Calculations on ZrO<sub>2</sub> with an Ag<sub>3</sub>Y metal gate with r2SCAN (remark: a learned potential made the glass) yield a vacuum work function of the separated metal slab of 3.078 eV and an unrelaxed work of adhesion of 2.436 J/m^2.

Calculations on ZrO<sub>2</sub> with a crystalline WAlN<sub>2</sub> metal gate with r2SCAN (remark: a learned potential made the glass) yield a vacuum work function of the separated metal slab of 4.125 eV and an unrelaxed work of adhesion of 3.046 J/m^2.

Calculations on ZrO<sub>2</sub> with a crystalline HfWN<sub>2</sub> metal gate, with 4.5 O/nm² at the interface with r2SCAN (remark: a learned potential made the glass) yield a vacuum work function of the separated metal slab of 5.718 eV.

Calculations on Al<sub>2</sub>O<sub>3</sub> with a crystalline Os<sub>3</sub>Hf metal gate, with 7 O/nm² at the interface with r2SCAN (remark: a learned potential made the glass) yield a vacuum work function of the separated metal slab of 4.549 eV and an unrelaxed work of adhesion of 2.263 J/m^2.

Calculations on largely disordered TiZn on amorphous ZrO2 with r2SCAN (remark: a learned potential made the glass) yield a vacuum work function of the separated metal slab of 3.670 eV and an unrelaxed work of adhesion of 3.366 J/m^2.

With r2SCAN, we obtain for ZrO<sub>2</sub> with a largely disordered Zr<sub>3</sub>Lu metal gate, with 7 O/nm² at the interface (remark: a learned potential made the glass) a vacuum work function of the separated metal slab of 3.351 eV.

With r2SCAN, we obtain for ZrO<sub>2</sub> with a Zn<sub>3</sub>Al metal gate (remark: a learned potential made the glass) a vacuum work function of the separated metal slab of 4.203 eV and an unrelaxed work of adhesion of 1.380 J/m^2.

With r2SCAN, we obtain for Zr3Sr on amorphous Al2O3 (remark: a learned potential made the glass) a vacuum work function of the separated metal slab of 2.511 eV and an unrelaxed work of adhesion of 2.265 J/m^2.